At the r2SCAN+D3(BJ) level, a sheet of TiSn2S3Se3 (space group R3) (1 layer) shows a calculated direct band gap of 0.865 eV.

At the DFT (PBEsol) level, a sheet of WRe2S3Se3 (remark: doubtful) shows a valence band maximum below the vacuum level of 4.5 eV.